Computed values

HSE06 with spin–orbit coupling predicts that an InGaAs (In fraction 0.125)/GaAs heterostructure, strained to GaAs (001) has a ΔE_c (GaAs relative to In₀.₁₂₅Ga₀.₈₇₅As) of 0.151 eV, a ΔE_v (In₀.₁₂₅Ga₀.₈₇₅As relative to GaAs) of 0.0639 eV, a calculated band gap E_g of In₀.₁₂₅Ga₀.₈₇₅As of 1.09 eV and a calculated band gap E_g of GaAs of 1.30 eV.
HSE06 with spin–orbit coupling predicts that a CdTe/ZnCdTe (Zn fraction 0.1875) heterostructure, strained to Cd₀.₅₆₂₅Mg₀.₄₃₇₅Te (001) has a ΔE_c (Zn₀.₁₈₇₅Cd₀.₈₁₂₅Te relative to CdTe) of 0.0525 eV, a ΔE_v (CdTe relative to Zn₀.₁₈₇₅Cd₀.₈₁₂₅Te) of -0.00495 eV, a calculated band gap E_g of CdTe of 1.26 eV and a calculated band gap E_g of Zn₀.₁₈₇₅Cd₀.₈₁₂₅Te of 1.31 eV.
HSE06 with spin–orbit coupling gives an AlAs₀.₇₅P₀.₁₂₅Sb₀.₁₂₅/GaPSb (Sb fraction 0.875) heterostructure, strained to InP (110) a ΔE_c (GaP₀.₁₂₅Sb₀.₈₇₅ relative to AlAs₀.₇₅P₀.₁₂₅Sb₀.₁₂₅) of 0.0436 eV, a ΔE_v (AlAs₀.₇₅P₀.₁₂₅Sb₀.₁₂₅ relative to GaP₀.₁₂₅Sb₀.₈₇₅) of -1.01 eV, a calculated band gap E_g of AlAs₀.₇₅P₀.₁₂₅Sb₀.₁₂₅ of 1.59 eV and a calculated band gap E_g of GaP₀.₁₂₅Sb₀.₈₇₅ of 0.630 eV.
HSE06 with spin–orbit coupling predicts that a ZnO/Mg₀.₀₆₂₅Cd₀.₁₂₅Zn₀.₈₁₂₅O heterostructure, strained to ZnO (0001) has a ΔE_c (Mg₀.₀₆₂₅Cd₀.₁₂₅Zn₀.₈₁₂₅O relative to ZnO) of -0.210 eV, a calculated band gap E_g of ZnO of 2.47 eV and a calculated band gap E_g of Mg₀.₀₆₂₅Cd₀.₁₂₅Zn₀.₈₁₂₅O of 2.22 eV.